The reaction O(surface) + H2S(g) → S(surface) + H2O(g) on initially bare α-Al2O3(1-102), after replacing 1.6 O per nm² by S (periodic surface cell, 1.22 nm² in area) was studied in RPA@PBEsol//r2SCAN+rVV10 (remark: not checked against measurements), where its avg. reaction energy, zero to current coverage equals 0.70 eV.
Within rev-vdW-DF2//r2SCAN+rVV10, the reaction O(surface) + 1/2 S2(g) → S(surface) + 1/2 O2(g) on initially bare rutile TiO2(110), after replacing 5.2 O per nm² by S (periodic surface cell, 1.15 nm² in area) (remark: not checked against measurements; sensitive to the slab's thickness) is found to have an avg. reaction energy, zero to current coverage of 2.29 eV.
Within rev-vdW-DF2//r2SCAN+rVV10, the reaction 1/2 O2(g) → O(surface) on H-passivated Ge(111), one H per top Ge, with 1.6 nm⁻² O added by adsorption (periodic surface cell, 1.25 nm² in area) (remark: r2SCAN+rVV10 missed its lab check on metals) is found to have an avg. reaction energy, zero to current coverage of -2.52 eV and an interval-averaged reaction energy (coverage from 0.8/nm² to the current coverage) of -2.55 eV.
The reaction HCl(g) → HCl(surface, split or whole) on initially clean rutile GeO2(110) with 3.7 adsorbed HCl molecules per nm² (periodic surface cell, 1.07 nm² in area) was studied in rev-vdW-DF2//r2SCAN+rVV10 (remark: not checked against measurements; sensitive to the slab's thickness), where its avg. reaction energy, zero to current coverage equals -1.37 eV and its interval-averaged reaction energy (coverage from 2.8/nm² to the current coverage) equals -0.87 eV.
Within (RPA+rSE)@PBEsol//r2SCAN+rVV10, the reaction O(surface) + H2S(g) → S(surface) + H2O(g) on initially bare rutile SnO2(110), after replacing 1.6 O per nm² by S (1.29 nm² cell) (remark: not checked against measurements; sensitive to the slab's thickness) is found to have an avg. reaction energy, zero to current coverage of -0.39 eV.
The reaction HF(g) → HF(surface, split or whole) on pristine 4H-SiC(11-20) slab after HF adsorption at 7.5 per nm² (periodic surface cell, 1.07 nm² in area) was studied in rev-vdW-DF2//r2SCAN+rVV10 (remark: r2SCAN+rVV10 missed its lab check on metals), where its avg. reaction energy, zero to current coverage equals -3.80 eV and its interval-averaged reaction energy (coverage from 3.7/nm² to the current coverage) equals -3.77 eV.
Within r2SCAN+rVV10, the reaction H(g) → H(surface) on Nb(110) + 6.5 H/nm² (adsorbed on the bare surface) (periodic surface cell, 0.92 nm² in area) (remark: this method missed its lab check) is found to have an avg. reaction energy, zero to current coverage of -3.44 eV.
The reaction N(surface) + 3 HF(g) → 3 F(surface) + NH3(g) on GaN(10-10), with one F on each top Ga and one H on each top N, after replacing 2.0 N per nm² by 3 F each (0.99 nm² cell) was studied in HSE06//r2SCAN+rVV10 (remark: not checked against measurements; a rebuilt layer, which a real surface needn't reach), where its avg. reaction energy, zero to current coverage equals -0.99 eV and its interval-averaged reaction energy (coverage from 1.0/nm² to the current coverage) equals -1.43 eV.
The reaction H2S(g) → S(surface) + H2(g) on clean CoSi2(111) (Si-Co-Si trilayer at the surface) after uptake of 0.9 S/nm² (periodic surface cell, 1.10 nm² in area) was studied in r2SCAN+rVV10 (remark: not checked against measurements), where its avg. reaction energy, zero to current coverage equals -1.21 eV.
The reaction Br(g) → Br(surface) on Br-covered Si(111) at 11.7 Br atoms/nm², starting from the clean (2×2) reconstruction with adatoms and rest atoms (periodic surface cell, 1.53 nm² in area) was studied in RPBE//r2SCAN+rVV10 (remark: r2SCAN+rVV10 missed its lab check on metals; a rebuilt layer, which a real surface needn't reach; this coverage is unstable against its neighbours, or a lower structure was missed), where its avg. reaction energy, zero to current coverage equals -2.37 eV.
Within RPBE//r2SCAN+rVV10, the reaction 1/2 I2(g) → I(surface) on initially bare TiN(100), after adsorbing 2.8 I per nm² (0.71 nm² cell) (remark: not checked against measurements) is found to have an avg. reaction energy, zero to current coverage of -1.32 eV and an interval-averaged reaction energy (coverage from 1.4/nm² to the current coverage) of -1.15 eV.
Within RPBE//r2SCAN+rVV10, the reaction 1/2 N2(g) → N(surface) on rearranged form of bare C54-TiSi2(001), after adsorbing 11.5 N per nm² (periodic surface cell, 1.57 nm² in area) (remark: not checked against measurements; a rebuilt layer, which a real surface needn't reach) is found to have an avg. reaction energy, zero to current coverage of -1.01 eV and an interval-averaged reaction energy (coverage from 7.7/nm² to the current coverage) of -1.14 eV.
The reaction HF(g) → F(surface) + 1/2 H2(g) on Pd(111) + 3.8 F/nm² (adsorbed on the bare surface) (periodic surface cell, 0.79 nm² in area) was studied in rev-vdW-DF2//r2SCAN+rVV10 (remark: r2SCAN+rVV10 missed its lab check; its electronic state is in doubt; r2SCAN+rVV10's magnetism here may be an artefact), where its avg. reaction energy, zero to current coverage equals 0.57 eV.
Within RPBE//r2SCAN+rVV10, the reaction HBr(g) → HBr(surface, split or whole) on initially clean β-Si3N4(10-10) surface after adsorption of 2.3 HBr molecules per nm² (periodic surface cell, 1.32 nm² in area) (remark: not checked against measurements; a rebuilt layer, which a real surface needn't reach) is found to have an avg. reaction energy, zero to current coverage of -3.72 eV and an interval-averaged reaction energy (coverage from 1.5/nm² to the current coverage) of -3.82 eV.
The reaction O(surface) + F2(g) → 2 F(surface) + 1/2 O2(g) on initially clean m-ZrO2(001) after O → 2 F exchange at 8.4 O/nm² (rearranged structure) (periodic surface cell, 1.07 nm² in area) was studied in r2SCAN+rVV10 (remark: not checked against measurements; a rebuilt layer, which a real surface needn't reach), where its avg. reaction energy, zero to current coverage equals -5.27 eV.
Within rev-vdW-DF2//r2SCAN+rVV10, the reaction 1/2 Cl2(g) → Cl(surface) on Ru(10-10) + 13.1 Cl/nm² (adsorbed on the bare surface) (periodic surface cell, 0.92 nm² in area) (remark: r2SCAN+rVV10 missed its lab check; a rebuilt layer, which a real surface needn't reach; r2SCAN+rVV10's magnetism here may be an artefact) is found to have an avg. reaction energy, zero to current coverage of -1.70 eV and an interval-averaged reaction energy (coverage from 8.7/nm² to the current coverage) of -0.38 eV.
Within r2SCAN+rVV10, the reaction HI(g) → I(surface) + 1/2 H2(g) on I adsorbed on clean InP(110), coverage 8.2 nm⁻² (periodic surface cell, 1.47 nm² in area) (remark: this method missed its lab check on metals; a rebuilt layer, which a real surface needn't reach) is found to have an avg. reaction energy, zero to current coverage of -1.18 eV.
The reaction 1/2 I2(g) → I(surface) on W(110) + 3.5 I/nm² (adsorbed on the bare surface) (periodic surface cell, 0.85 nm² in area) was studied in rev-vdW-DF2//r2SCAN+rVV10 (remark: r2SCAN+rVV10 missed its lab check), where its avg. reaction energy, zero to current coverage equals -2.48 eV and its interval-averaged reaction energy (coverage from 1.2/nm² to the current coverage) equals -2.48 eV.
Within HSE06//r2SCAN+rVV10, the reaction HF(g) → HF(surface, split or whole) on initially bare α-MoO3(010), after adsorbing 10.8 HF per nm² (1.29 nm² cell) (remark: not checked against measurements; a rebuilt layer, which a real surface needn't reach; the slab may be too thin) is found to have an avg. reaction energy, zero to current coverage of -0.40 eV and an interval-averaged reaction energy (coverage from 7.0/nm² to the current coverage) of -0.34 eV.
Within RPBE//r2SCAN+rVV10, the reaction HF(g) → HF(surface, split or whole) on restructured pre-fluorinated wurtzite ZnO(10-10) carrying F, following adsorption of 1.5 HF nm⁻² (periodic surface cell, 1.34 nm² in area) (remark: not checked against measurements; a rebuilt layer, which a real surface needn't reach) is found to have an avg. reaction energy, zero to current coverage of -0.23 eV and an interval-averaged reaction energy (coverage from 0.7/nm² to the current coverage) of -0.19 eV.
Within RPBE//r2SCAN+rVV10, the reaction 1/2 H2(g) → H(surface) on clean Si0.5Ge0.5(100)-p(2×2) with asymmetric dimers after uptake of 9.8 H/nm² (periodic surface cell, 1.23 nm² in area) (remark: r2SCAN+rVV10 missed its lab check on metals; a rebuilt layer, which a real surface needn't reach; one random arrangement of the alloy) is found to have an avg. reaction energy, zero to current coverage of -0.38 eV and an interval-averaged reaction energy (coverage from 8.2/nm² to the current coverage) of 0.06 eV.
The reaction HCl(g) → Cl(surface) + 1/2 H2(g) on Cl adsorbed on clean In0.5Ga0.5As(110), coverage 1.4 nm⁻² (periodic surface cell, 1.46 nm² in area) was studied in r2SCAN+rVV10 (remark: this method missed its lab check on metals; a rebuilt layer, which a real surface needn't reach; the alloy is an ordered stand-in), where its avg. reaction energy, zero to current coverage equals -0.83 eV.
Within RPBE//r2SCAN+rVV10, the reaction H(surface) + 1/2 F2(g) → F(surface) + 1/2 H2(g) on diamond(111), with one H on each top C atom, after replacing 1.1 H per nm² by F (periodic surface cell, 0.88 nm² in area) (remark: r2SCAN+rVV10 missed its lab check on metals) is found to have an avg. reaction energy, zero to current coverage of -1.86 eV.
The reaction 1/2 Br2(g) → Br(surface) on Mo(211) + 4.1 Br/nm² (adsorbed on the bare surface) (periodic surface cell, 0.97 nm² in area) was studied in r2SCAN+rVV10 (remark: this method missed its lab check; r2SCAN+rVV10's magnetism here may be an artefact), where its avg. reaction energy, zero to current coverage equals -3.34 eV and its interval-averaged reaction energy (coverage from 2.1/nm² to the current coverage) equals -3.37 eV.
Within rev-vdW-DF2//r2SCAN+rVV10, the reaction HF(g) → F(surface) + 1/2 H2(g) on Au(111) + 3.4 F/nm² (adsorbed on the bare surface) (periodic surface cell, 0.87 nm² in area) (remark: r2SCAN+rVV10 missed its lab check) is found to have an avg. reaction energy, zero to current coverage of 1.02 eV.
Within RPBE//r2SCAN+rVV10, the reaction HF(g) → F(surface) + 1/2 H2(g) on (2×2)-O/Ir(111) (¼ ML, fcc hollow) after adsorption of 7.9 F per nm² (periodic surface cell, 1.02 nm² in area) (remark: r2SCAN+rVV10 missed its lab check; a rebuilt layer, which a real surface needn't reach) is found to have an avg. reaction energy, zero to current coverage of 0.78 eV.
Within HSE06//r2SCAN+rVV10, the reaction HCl(g) → HCl(surface, split or whole) on initially clean Cu2O(111) with 0.8 adsorbed HCl molecules per nm² (periodic surface cell, 1.24 nm² in area) (remark: not checked against measurements; a rebuilt layer, which a real surface needn't reach) is found to have an avg. reaction energy, zero to current coverage of -1.24 eV.
The reaction HBr(g) → HBr(surface, split or whole) on hexagonal La2O3(0001) dosed from the pristine state to 0.8 adsorbed HBr per nm² (periodic surface cell, 1.20 nm² in area) was studied in rev-vdW-DF2//r2SCAN+rVV10 (remark: not checked against measurements), where its avg. reaction energy, zero to current coverage equals -1.78 eV.
Within rev-vdW-DF2//r2SCAN+rVV10, the reaction H2O(g) → O(surface) + H2(g) on Ag(111) + 3.5 O/nm² (adsorbed on the bare surface) (periodic surface cell, 0.86 nm² in area) (remark: r2SCAN+rVV10 missed its lab check) is found to have an avg. reaction energy, zero to current coverage of 1.94 eV.
Within HSE06//r2SCAN+rVV10, the reaction O(surface) + F2(g) → 2 F(surface) + 1/2 O2(g) on reconstructed β-Ga2O3(010) after fluorination, with terminal and bridging F and 2.2 O nm⁻² each replaced by 2 F (periodic surface cell, 1.37 nm² in area) (remark: not checked against measurements; a rebuilt layer, which a real surface needn't reach) is found to have an avg. reaction energy, zero to current coverage of -4.05 eV.
The reaction Br(g) → Br(surface) on Al(100) + 6.3 Br/nm² (adsorbed on the bare surface) (periodic surface cell, 1.27 nm² in area) was studied in RPBE//r2SCAN+rVV10 (remark: r2SCAN+rVV10 missed its lab check; a rebuilt layer, which a real surface needn't reach), where its avg. reaction energy, zero to current coverage equals -2.68 eV.
The reaction O(surface) + 2 HF(g) → 2 F(surface) + H2O(g) on α-quartz SiO2(0001) slab with 9.7 F per nm², in which 0.7 O per nm² had each been exchanged for 2 F (periodic surface cell, 1.44 nm² in area) was studied in rev-vdW-DF2//r2SCAN+rVV10 (remark: not checked against measurements), where its avg. reaction energy, zero to current coverage equals -0.64 eV.